Task: estimate the r2SCAN ΔSCF on r2SCAN+rVV10 geometries result for a surface Y atom (bonded to 5 O, and to Cl of the adsorbate; 1.1 Å below the adsorbate-free surface's top heavy atom; Y-O 2.17 to 2.31 Å, Y-adsorbate Cl 2.74 Å; one of 4 alike) beside reacted HfCl4 (split into Cl3Hf (on O and Y) and Cl (on Y)) on (111)-oriented bixbyite Y2O3 with a bare surface (coverage = 0.52/nm2) (remark: its lab check passed, but had no case like this; its calibration, in a metal, may not carry over; other products may be lower; less sure for a transition metal in a compound).
Answer: Y 3d5/2 binding energy (referenced to the vacuum level of the adsorbate-free surface, calibrated to one measured line) 160.89 eV